Simulation summary

Calculations on RuIr2O6(103) (P42/mnm, no. 136) with r2SCAN meta-GGA yield a surface energy of 1.86 J/m².
With DFT (PBEsol), we obtain for SrLa2Si2S2(10-14) (R-3m, no. 166) a surface energy of 0.77 J/m².
Calculations on Ba7Ru8O24(111) (Pm-3m, no. 221) with r2SCAN meta-GGA yield a surface energy of 0.99 J/m².
Calculations on Cd5P2I4(100) (Pm, no. 6) with r²SCAN+rVV10 yield a surface energy of 0.17 J/m².
With r2SCAN meta-GGA, we obtain for the (102) surface of V3MoN4 (Fmm2) a surface energy of 3.23 J/m².
With r2SCAN meta-GGA, we obtain for ThOsSb3(101) (Pbcm, no. 57) a surface energy of 1.04 J/m².
With r2SCAN meta-GGA, we obtain for the (11-1) surface of Ag2Zn2ThSiO4(AsO4)2 (C2/c) a surface energy of 0.77 J/m².
With r²SCAN+rVV10, we obtain for the (0001) surface of BaCa2P2 (P-3m1) a surface energy of 0.68 J/m².
With r2SCAN meta-GGA, we obtain for the (110) surface of TcBe3 (Pm-3m) a surface energy of 2.58 J/m².
Calculations on Sc4C3(310) (I-43d, no. 220) with r2SCAN meta-GGA (remark: may be polar) yield a surface energy of 1.95 J/m².
Calculations on CdGeS2(10-14) (R-3m, no. 166) with r²SCAN+rVV10 yield a surface energy of 0.44 J/m².
With r2SCAN meta-GGA, we obtain for Mn2NiBe(103) (P4/nmm, no. 129) a surface energy of 2.29 J/m².
Calculations on CuFe4AlS8(11-23) (R3m, no. 160) with r2SCAN meta-GGA yield a surface energy of 0.56 J/m².
Calculations on RuAs(20-21) (P63/mmc, no. 194) with r2SCAN meta-GGA (remark: perhaps lowered by a distortion) yield a surface energy of 0.98 J/m².
Calculations on ZnGeP2(120) (Pna21, no. 33) with r2SCAN meta-GGA yield a surface energy of 0.78 J/m².
Calculations on Sc6Sn2O(02-21) (P-3m1, no. 164) with r2SCAN meta-GGA yield a surface energy of 1.12 J/m².
With r2SCAN meta-GGA, we obtain for beta-NaFeO2-type MgSnN2(120) a surface energy of 1.75 J/m².
With r²SCAN+rVV10, we obtain for LaY3Rh3PtSbTe3(11-20) (R3m, no. 160) a surface energy of 1.19 J/m².
Calculations on TaMo3(010) (Immm, no. 71) with r2SCAN meta-GGA yield a surface energy of 3.02 J/m².
Calculations on BeWO4(100) (I-4, no. 82) with r²SCAN+rVV10 yield a surface energy of 0.46 J/m².
With r2SCAN meta-GGA, we obtain for WRu3(0001) (P-6m2, no. 187) a surface energy of 2.43 J/m².
With r2SCAN meta-GGA, we obtain for the (010) surface of Cu2CdGeO4 (Pmn21) a surface energy of 0.32 J/m².
With r²SCAN+rVV10, we obtain for Ba3MgTe2S3(10-10) (P63/mcm, no. 193) a surface energy of 0.38 J/m².
Calculations on ordered Sn0.5Ge0.5S(011) (P21/m, no. 11) with r²SCAN+rVV10 yield a surface energy of 0.38 J/m².